First-principles data

| Crystal | Symmetry | System | Theory | Remark | Result |
|---|---|---|---|---|---|
| ZnInGaO4 | R3m | P on In's site, ordered model, charge +2, no free-carrier scattering, 1e20 defects/cm³ | HSE06 (partly with r²SCAN force constants) + T-matrix and Boltzmann transport | the same calculation in r2SCAN missed its lab check on dopants that give free carriers; the defect's scattering is probably a little low; the real, disordered material conducts heat much less well | ⟨τph-def⁻¹⟩ at 0.5 THz 0.036 ns⁻¹; ⟨τph-def⁻¹⟩ at 1 THz 0.59 ns⁻¹; ⟨τph-def⁻¹⟩ at 1.5 THz 3.4 ns⁻¹; ⟨τph-def⁻¹⟩ at 2 THz 15 ns⁻¹; ⟨τph-def⁻¹⟩ at 3 THz 94 ns⁻¹; ⟨τph-def⁻¹⟩ at 4 THz 110 ns⁻¹ |
| elementary step MoCl4* → MoCl3* + Cl* on B-covered Mo(110) with 23.2 preadsorbed B atoms per nm² | - | 1.12 nm² cell | RPBE//rev-vdW-DF2 | an adsorbed state may be short-lived; the barrier may be too low, as DFT didn't follow the whole path | activation energy from the adsorbed reactant 0.74 eV |
| the gas-phase ion-pair formation e⁻ + Htfac → CH3C(O)CHC(CF2)OH⁺ + F⁻ + e⁻ | - | parent molecule: trifluoroacetylacetone (enol) | PBE0-D3(BJ)//ωB97X-D3(BJ) | not checked against measurements | thermodynamic threshold energy at 0 K 9.54 eV |
| surface reaction between Zn(C2H5)* and RuOF4* giving Zn(C2H5)F* and RuOF3* on ruthenium (0001) | - | - | harmonic transition-state theory on optB88-vdW//rev-vdW-DF2 | the same calculation in rev-vdW-DF2 missed its lab check on barriers; a lower minimum lies just before the saddle | lg(kf/s⁻¹) at 200 °C, site-normalised, unit coverages 12.4; lg(kf/s⁻¹) at 300 °C, site-normalised, unit coverages 12.6; lg(kf/s⁻¹) at 400 °C, site-normalised, unit coverages 12.8 |
| wurtzite-structure AlN with 16.7% of its cation sites occupied by B | - | stress-free, one quasi-random Al40B8N48 cell, uniform polarization reversal through the layered hexagonal structure | LDA | - | switched charge density along c divided by two (Ps) 144.5 μC/cm2 |
| α-BeO | - | substitutional In on the Be site, charge +1, no free-carrier scattering, averaged over directions | r²SCAN + T-matrix and Boltzmann transport | this method missed its lab check on dopants that give free carriers; the defect's scattering is probably a little low | lattice thermal conductivity κL (300 K, 1e17 defects/cm³) 352 W m⁻¹ K⁻¹; lattice component of the thermal conductivity at room temperature with 1 × 10¹⁸ defects per cm³ 343 W m⁻¹ K⁻¹; κL at room temperature with 1 × 10¹⁹ defects/cm³ 293 W m⁻¹ K⁻¹; lattice contribution to the thermal conductivity at room temperature with 1 × 10²⁰ defects per cm³ 145 W m⁻¹ K⁻¹; lattice thermal conductivity (LTC) with 1 × 10^21 defects/cm^3 at room temperature 32.9 W m⁻¹ K⁻¹ |
| gas-phase reaction [GaMe2(OMe)]2 → 2 GaMe2(OMe) | - | - | PBE0-D3(BJ) | not checked against measurements | ΔH_diss at 298 K 178.6 kJ/mol; reaction entropy ΔSr (298 K, 1 bar) 204 J/(mol K) |
| the gas-phase reaction Al(CH3)2Br → Al(CH3)2 + Br | - | - | rev-vdW-DF2//PBE0-D3(BJ) | not checked against measurements | molar reaction enthalpy at 298 K 425.9 kJ/mol |
| isolated C⁰–Hf⁰ atom pair | - | lowest electronic state found, relative to the separate atoms | scalar-relativistic CCSD(T) | not checked against measurements; lacks spin-orbit coupling, which matters here | E_int at R = 1.5 Å -1.784 eV; E_int at R = 1.6 Å -3.312 eV |
| electron-impact cracking of GaCl2(NC4H8) gas to GaCl2⁺ + NC4H8 + 2e⁻ | - | ligand: pyrrolidino | r²SCAN-D4//ωB97X-D3(BJ) | not checked against measurements | thermodynamic threshold energy at 0 K 11.09 eV |
| second transition state in the aqueous cleavage of the Si-O bond of Si(CH2SiH3)(OH)2-OSiH3 (a cluster model of a low-k film or a silane's monolayer) by HF | - | 3 further explicit waters, etchant at 1 mol/L, associative path; at this point: H transfer | ωB97M-V/SMD//B3LYP-D4 | - | Wiberg index of the scissile Si–O bond to the leaving group 0.41; IAO-derived charge of the silicon center 1.82 e; partial charge on the leaving oxygen from intrinsic atomic orbital analysis -0.92 e |
| wurtzite GaN | P63mc, #186 | substitutional Fe on the Ga site, charge -1, spin 2, about Cs symmetry, nucleus: Ga with 4 N at 1.91 to 1.97 Å, 3.18 Å from the atom with the most spin, mean of 2 alike | PBEsol on HSE06 geometries | not a gapped ground state in this method; the isotropic part lacks core polarization | ⁶⁹Ga isotropic hyperfine coupling 6.86 MHz; Ga-69 dipolar hyperfine constant A_dip (A∥ = A_iso + 2A_dip) 0.73 MHz |
| polar orthorhombic (Pca21) Hf0.5Zr0.5O2 with N on 1.56% of the anion sites and F on 1.56% of the anion sites | - | stress-free, one quasi-random Hf16Zr16O62NF cell | HSE06 | not checked against measurements | ⟨ε∞⟩ 4.57 |
| H-atom loss on electron ionization of gaseous GeHI3 (products: GeI3⁺ + H + 2 e⁻) | - | - | CCSD(T)//ωB97X-D3(BJ) | not checked against measurements | thermodynamic threshold energy at 0 K 10.56 eV |
| Σ5 (310)[001] symmetric tilt grain boundary in L12 Al3Sc | - | - | PBEsol | not checked against measurements | separation energy 2.48 J/m^2 |
| Hf0.5Zr0.5O2 in the polar orthorhombic Pca2_1 structure with V replacing 12.5% of the cations and 3.12% of the cation sites left empty for charge compensation | - | stress-free, one quasi-random Zr14Hf13V4O64 cell, single domain, axis 1 the long one and 3 along the polarization as counted from fluorite | LDA | not checked against measurements; uncertain, as one strain is very soft | d33 -3.1 pm/V; d31 -10.9 pm/V; d32 -6.6 pm/V; d15 -8.9 pm/V; d24 0.7 pm/V |
| the gas-phase dissociative electron attachment e⁻ + RuCpCl → RuCp + Cl⁻ | - | - | CCSD(T)//ωB97X-D3(BJ) | not checked against measurements; some of this molecule's thresholds have a large triples correction | thermodynamic threshold energy at 0 K 1.55 eV |
| monoclinic HfO2(-111) hydroxylated to 2.3 bridged and 2.3 terminal OH groups/nm² | - | C atom (bonded to 3 H and O) of intact adsorbed MeOH, coverage 0.76 per nm² | r²SCAN+rVV10 | - | r(C-H) 1.09 Å; r(C-O) 1.43 Å; height above the topmost non-hydrogen atom of the adsorbate-free surface 1.3 Å |
| 4H-SiC | - | substitutional vanadium on the Si site, 4H polytype, quasi-cubic (k) Si site, charge -1, 2 unpaired electrons, no free-carrier scattering, 1e20 defects/cm³, averaged over directions | r²SCAN + T-matrix and Boltzmann transport | this method missed its lab check on dopants that give free carriers; the defect's scattering is probably a little low; leaves out scattering by the defect's spin or reorientation | phonon thermal conductivity kph at room temperature for a Casimir length of 20 nm 25.9 W m⁻¹ K⁻¹; phonon thermal conductivity kph at room temperature for a Casimir length of 100 nm 56.5 W m⁻¹ K⁻¹; phonon thermal conductivity kph at room temperature for a Casimir length of 1000 nm 105 W m⁻¹ K⁻¹ |
| HfO2/Si(001) stack | - | O atom (bonded to 4 Hf at 2.07 to 2.42 Å; 4.0 Å from the defect's centre; 2.9 Å into the amorphous HfO2 from the interface) at a Si dangling bond (backed by three Si) with Sb in place of the Si (charge 0; 0.3 Å into the Si from the interface) in a stack | r²SCAN ΔSCF on HSE06 geometries | atoms' shifts narrowly missed their lab check; one small model of the interface | O 1s binding energy shift with respect to the same atom without the defect -0.07 eV |
| HfZrO4 | Pc | Co on Hf's site, an ordered alloy, in its lowest form at each charge | HSE06 | the supercell may bias an open shell's anisotropy; not checked against measurements | gradient of formation energy against tensile biaxial strain, (001) plane, charge -1, p-type limit (EF at VBM) 32 meV/%; strain sensitivity of the charged-state formation energy at the VBM, q = -1, uniaxial tensile stress along [100], signed per unit tensile strain 3 meV/% |
| thermal ALD of Ir on Ir(111) using sequential pulses of Ir(EtCp)(CHD), O3 and H2 | - | doses: 10 Pa for 2 s then 100 Pa for 10 s then 100 Pa for 10 s, with 5 s purges, chd: 1,3-cyclohexadiene | a mean-field microkinetic model on optB88-vdW//rev-vdW-DF2 (worse than guessing on published processes) | this model missed its lab check; the model has no sink for the precursor's carbon, so any that stays limits growth; no growth of Ir; that may be false, as this functional puts deposition too far uphill | net Ir growth per cycle at 200 °C 0.023 atoms/nm² |
| wurtzite-structure GaN with 33.3% of its cation sites occupied by Y | - | (0001) film at -2% biaxial strain, one quasi-random Ga32Y16N48 cell | r²SCAN+rVV10 | not checked against measurements | longitudinal acoustic velocity along c (open circuit) 6.72 km s⁻¹ |
| gas-phase reaction Ru(hfac)3 → Ru(hfac)2 + hfac | - | hfac: hexafluoroacetylacetonato | PBE0-D3(BJ) | not checked against measurements | bond dissociation enthalpy, ΔH_298 325.7 kJ/mol; reaction entropy ΔSr (298 K, 1 bar) 236 J/(mol K) |